Simulation summary

* Mg2Sc2Ag3 in R-3m, No. 166, (0001) facet, 21.3-Å-thick slab: r²SCAN+SOC average DOS within approximately ±0.2 eV of the Fermi level 0.608 states/eV per atom
* Zr6NO2 in Pnnm, No. 58, neutral N self-interstitial (N_i), 36-atom supercell: SOGGA average DOS within approximately ±0.4 eV of the Fermi level 0.562 states/eV per atom
* Co4Fe3Ni in P-6m2, No. 187: SevenNet-l3i5 (machine-learned potential) bulk modulus 183 GPa
* SrCdAsI in R-3m, No. 166, two-dimensional (2D) nanosheet, 2-layer-thick film: GGA-PBEsol electron affinity (EA) 4.85 eV
* In2Al2SSe3 in Pm, No. 6: rev-vdW-DF2 hole eff. mass (directional harmonic avg.) 0.316 m_0, shear modulus (VRH average) 16.19 GPa, polycrystalline Young's modulus (Hill) 40.59 GPa, maximum zone-centre vibrational frequency of the computational cell 376.5 1/cm, Hill-averaged Poisson ratio 0.253
* Ti5Mo3 in P4/mmm, No. 123, (110) facet, 6.7-Å-thick slab: HSE06 theoretical VBM–CBM gap 0.00 eV; vs expt.: bulk Ti0.625Mo0.375 (alloy, bcc, Im-3m): band gap 0 eV (a metal, no gap)
* TaRuSi in P21/m, No. 11, (010) facet, 7.4-Å-thick slab: GGA-PBEsol work function φ 4.61 eV
* VNbO4 in P2/c, No. 13: r²SCAN formation energy from the elements -2.82 eV per atom